crystal & system & functional & remark & result \\
\hline
an isolated pair of neutral V and Sb atoms & lowest electronic state found, head-on collision, by centre-of-mass energy & scalar-relativistic LDA & not checked against measurements & minimum internuclear distance at a collision energy of 1 eV 1.855 Å; minimum internuclear distance at a collision energy of 3 eV 1.779 Å; minimum internuclear distance at a collision energy of 10 eV 1.611 Å; minimum internuclear distance at a collision energy of 30 eV 1.390 Å; minimum internuclear distance at a collision energy of 100 eV 1.116 Å; minimum internuclear distance at a collision energy of 300 eV 0.850 Å \\
monoclinic gallium oxide & Zr on the Ga site (Zr(Ga)), direction-averaged, octahedral Ga position, defect charge +1, N_defect = 1 x 10^20 cm^-3, carrier scattering of phonons omitted & r²SCAN + T-matrix and Boltzmann transport & this method missed its lab check on dopants that give free carriers; the defect's scattering is probably a little low & lattice thermal conductivity at 300 K with defect scattering from force-constant changes only 16.6 W m-1 K-1 \\
gas-phase reaction ZnMePh → ZnMe + Ph & - & PBE0-D3(BJ) & - & Zn-C bond length to the leaving ligand in the reactant 1.921 Å; overall Wiberg-Mayer bond order between the leaving ligand and the rest of the complex 0.51; inverse compliance constant of the breaking bond 239 N/m; q_Bader(leaving ligand) in the reactant -0.44 e; non-ZPE-corrected dissociation energy to fragments in their unrelaxed geometries 360 kJ mol⁻¹ \\
amorphous In-Ga oxide (In:Ga = 1:5) & O atom (neighbours Ga at 1.86 Å (which has 5 O), In at 2.14 Å (5 O); H at 0.994 Å; 0.99 Å from the defect) at interstitial H (charge 0; as a hydroxyl; nearest metals Ga at 2.1 Å, Ga at 2.4 Å, In at 2.7 Å, Ga at 2.7 Å and Ga at 3.3 Å) & HSE06 on r²SCAN geometries & not checked against measurements; a learned potential made the glass; this form is never the stable one in HSE06 & ¹⁷O a_iso -86.0 MHz; smallest-magnitude principal component of the oxygen-17 hyperfine interaction -73.0 MHz; intermediate-magnitude principal value of the ¹⁷O hyperfine tensor -73.0 MHz; largest-magnitude principal value of the ¹⁷O hyperfine tensor -112 MHz \\
the aqueous cleavage of the Si-Si bond of SiH2(OH)-SiH2BH3⁻ (a cluster model of boron-doped silicon) by OH⁻ & 3 further explicit waters, etchant at 1 mol/L, associative path & ωB97M-V/SMD//B3LYP-D4 & this method missed its lab check; continuum solvation is poor at so high a charge & electronic energy of the exit-channel complex relative to the separated-reactant asymptote -171.4 kJ mol⁻¹ \\
Si(100)-(2×1), with one OH and one H on each dimer, and every OH on the same side of the row & band of the scissor of CH2 bonded to C and N (mixed with the antisymmetric deformation of CH3 bonded to C; antisymmetric deformation of CH3 bonded to N; 2 modes per cell) at the reacting site after the step O-H* + Hf(NEtMe)4 → O-Hf(NEtMe)3* + HNEtMe, 1.2 nm² cell & rev-vdW-DF2 & the product may have lower forms & harmonic band position averaged over modes with intensities as weights 1448 cm^-1 \\
electron-attachment-induced cleavage of vapor-phase AlH2(CF3) into neutral AlH(CF3) and the atomic hydrogen anion & - & r²SCAN-D4//ωB97X-D3(BJ) & not checked against measurements & 0 K thermochemical limit for the reaction 2.72 eV \\
Σ53 (6-41)[11-2] symmetric tilt grain boundary in fcc Cu & - & DFT-PBEsol & not checked against measurements; the work of separation may be too high; may not be converged; may depend on the cell's size & W_sep (work of separation) 3.27 J m-2 \\